{"compound": "amorphous InGaZnO4 generated with a cooling rate of 270 K/ps", "system": "O atom (bonded to 1 In, 1 Ga and 1 Zn; 2.76 Å from the defect) at an O vacancy holding one H (charge -1; as H on metal; the missing O was bonded to 2 In and 1 Ga; nearest metals Zn at 1.5 Å, In at 1.9 Å, Zn at 2.1 Å, Zn at 2.6 Å and Ga at 3.0 Å)", "method": "LAK on r2SCAN geometries", "remark": "such values missed their lab check; a learned potential made the glass; metals trap two of the electrons, and in HSE06 such forms are almost never as stable as charge +1; includes a lasting rearrangement of the glass", "C_Q(¹⁷O) [MHz]": 5.82}